Calculated properties

Within r²SCAN, tetragonal YCu2Ge2 in I4/mmm (r²SCAN geometry) is found to have a G/A (ballistic) across (001) of 0.414 ×10¹⁵ S/m², a G/A (ballistic) across (100) of 0.418 ×10¹⁵ S/m², a G/A (ballistic) across (110) of 0.403 ×10¹⁵ S/m², a G/A (ballistic) across (101) of 0.421 ×10¹⁵ S/m² and a G/A (ballistic) across (111) of 0.407 ×10¹⁵ S/m².